Calculated properties

Formula & Space group & System & Functional & Remark & Energy released on relaxing charge state 0 from the equilibrium geometry of charge state -1 to its own [eV] & HR factor, q = 0, starting at the q = -1 geometry & Effective mode energy in charge state 0, one-dimensional 0/-1 configuration coordinate [meV] & Energy released on relaxing charge state -1 from the equilibrium geometry of charge state 0 to its own [eV] & HR factor, q = -1, starting at the q = 0 geometry & Effective mode energy in charge state -1, one-dimensional 0/-1 configuration coordinate [meV] \\
\hline
monoclinic HfO2 & P21/c & Al on Hf's site next to a vacancy of O, on the O site with 4 Hf neighbours at a mean 2.20 Å, net spin 1 μB at charge 0 and 0 μB at charge -1, in a metastable form at charge 0 & DD-r2SCAN & such values missed their lab check & 1.03 & 30 & 28 & 1.02 & 29 & 29 \\